C6Br6 [P21/c], +1.5% biaxial strain in the (100) plane | DFT (LDA) | calculated bandgap energy 2.42 eV
ZnHgSSe [P3m1], on the lattice of CdHgSSe | HSEsol | calculated bandgap energy 0.87 eV
CsNaBr2 [P4/nmm], under biaxial strain of +1.5% in the (001) plane | DFT-HSE06 | calculated bandgap energy 5.08 eV
Cu2TeSe6 [P-31m] | AM05 | calculated bandgap energy 0.00 eV